Within HSE06 on r2SCAN geometries, an O atom (bonded to 1 Ga and 2 Zn; 2.66 Å from the defect) at an O vacancy (charge +2; the missing O was bonded to 1 In and 3 Zn; nearest metals In at 2.0 Å, Zn at 2.0 Å, Zn at 2.3 Å, Zn at 3.1 Å and Zn at 3.2 Å) in InGaZnO4 in a low-density amorphous state at 4.75 g/cm³ (remark: such values missed their lab check; a learned potential made the glass) is found to have a NQCC C_Q for ¹⁷O of 5.99 MHz.